Calculated properties

HfO₂(-111) (monoclinic, hydroxylated, 2.3 terminal OH nm⁻² + 2.3 bridging OH nm⁻²), Co atom (in C2CoNO3; bonded to N and 2 C, and to O of the surface) of the adsorbed product of the step Co(CO)3(NO) → Co(CO)2(NO)* + CO, coverage 0.76 per nm² by r2SCAN on r2SCAN+rVV10 geometries (remark: the product may have lower forms) -> Co Bader charge (ground state) 0.71 e